r2SCAN+rVV10 gives butylphosphonic acid adsorbed on AlN(0001) fully covered by NH2 and NH3 in a 3:1 ratio, one per top Al site (1.00 nm² surface unit cell) (remark: the polar slab has an unscreened field) a shortest distance from the molecule's H to the surface's N of 1.69 Å, a shortest distance from the molecule's O to the surface's H of 1.86 Å, a maximum relative elongation of the molecule's O–H bonds on adsorption of 6 % and a Bader net charge of the adsorbate of -0.12 e.
r2SCAN+rVV10 predicts that H2 adsorbed on a full inhibitor layer of benzotriazole (bound by benzotriazole + NH2* → C6H4N3* + NH3; 3.4 per nm²) on a-Si3N4 surface bearing 4.3 NH2 groups and 4.3 NH groups per nm² (1.16 nm² surface unit cell) (remark: one patch of a glass that a learned potential made; the slab has a lower form) has a shortest distance from the molecule's H to the surface's N of 2.92 Å and a Bader net charge of the adsorbate of 0.00 e.